Simulation summary

Fe2Co4CGe2(101) slab (I4/mmm), t_film = 16.5 Å
functional: PBEsol
N(E) within ~0.2 eV of E_F: 0.958 states/eV per atom
spin polarisation in the vicinity of the Fermi level: -13.20 %
maximum atom-resolved spin moment: 2.053 μB